## (001)-oriented tetragonal Pr₂OBr₂ surface (P4̄m2, No. 115)
r²SCAN+rVV10 results
remark: 4f levels left out
ionization energy: 3.8 eV

## (001)-oriented tetragonal Ti₃La₂Tl₂O₁₀ surface (I4/mmm, No. 139)
r²SCAN+U+rVV10 results
ionization energy: 4.9 eV